DFT results

At the r2SCAN+rVV10 shifted to the HSE06 gap level, orthorhombic tungsten hexafluoride shows a threshold energy for direct absorption of 1 per micrometer of 7.10 eV, a theoretical offset of the absorption onset above the band gap of 0.11 eV, a threshold energy for direct absorption of 10 per micrometer of 7.19 eV, an absorption coefficient at 589 nm from direct transitions of 0.00 per μm and a theoretical maximum power conversion efficiency of a 0.5 μm thick solar cell from direct absorption of 0.0 %.

At the r2SCAN+rVV10 shifted to the HSE06 gap level, RbTmSnI6 [P312] (remark: 4f levels left out) shows a threshold energy for direct absorption of 1 per micrometer of 3.58 eV, a theoretical offset of the absorption onset above the band gap of 0.00 eV, a threshold energy for direct absorption of 10 per micrometer of 3.65 eV, an absorption coefficient at 589 nm from direct transitions of 0.00 per μm and a theoretical maximum power conversion efficiency of a 0.5 μm thick solar cell from direct absorption of 1.0 %.

According to r2SCAN shifted to the HSE06 gap+SOC, calcioaravaipaite (Ca2PbAlF9) has a threshold energy for direct absorption of 1 per micrometer of 6.72 eV, a theoretical offset of the absorption onset above the band gap of 0.00 eV, a threshold energy for direct absorption of 10 per micrometer of 6.72 eV, an absorption coefficient at 589 nm from direct transitions of 0.00 per μm and a theoretical maximum power conversion efficiency of a 0.5 μm thick solar cell from direct absorption of 0.0 %.

At the r2SCAN shifted to the HSE06 gap level, Cs2HBO2 [Cmc21] shows a threshold energy for direct absorption of 1 per micrometer of 5.30 eV, a theoretical offset of the absorption onset above the band gap of 0.13 eV, a threshold energy for direct absorption of 10 per micrometer of 5.64 eV, an absorption coefficient at 589 nm from direct transitions of 0.00 per μm and a theoretical maximum power conversion efficiency of a 0.5 μm thick solar cell from direct absorption of 0.0 %.

According to r2SCAN+U shifted to the HSE06 gap, Li2MnSnCl6 [R3] has a threshold energy for direct absorption of 1 per micrometer of 4.39 eV, a theoretical offset of the absorption onset above the band gap of 0.15 eV, a threshold energy for direct absorption of 10 per micrometer of 4.52 eV, an absorption coefficient at 589 nm from direct transitions of 0.00 per μm and a theoretical maximum power conversion efficiency of a 0.5 μm thick solar cell from direct absorption of 0.0 %.

According to r2SCAN+rVV10 shifted to the HSE06 gap, the barium calcium indium chloride BaCaIn2Cl6 [R3] has a threshold energy for direct absorption of 1 per micrometer of 4.18 eV, a theoretical offset of the absorption onset above the band gap of 0.16 eV, a threshold energy for direct absorption of 10 per micrometer of 4.27 eV, an absorption coefficient at 589 nm from direct transitions of 0.00 per μm and a theoretical maximum power conversion efficiency of a 0.5 μm thick solar cell from direct absorption of 0.0 %.

At the r2SCAN shifted to the HSE06 gap level, the thallium cerium uranium oxide Tl2CeU3O12 [R-3m] shows a threshold energy for direct absorption of 1 per micrometer of 3.76 eV, a theoretical offset of the absorption onset above the band gap of 0.24 eV, a threshold energy for direct absorption of 10 per micrometer of 4.00 eV, an absorption coefficient at 589 nm from direct transitions of 0.00 per μm and a theoretical maximum power conversion efficiency of a 0.5 μm thick solar cell from direct absorption of 0.4 %.

According to r2SCAN+rVV10 shifted to the HSE06 gap, C16H22STi [P-1] has a threshold energy for direct absorption of 1 per micrometer of 3.61 eV, a theoretical offset of the absorption onset above the band gap of 0.02 eV, a threshold energy for direct absorption of 10 per micrometer of 3.61 eV, an absorption coefficient at 589 nm from direct transitions of 0.00 per μm and a theoretical maximum power conversion efficiency of a 0.5 μm thick solar cell from direct absorption of 0.6 %.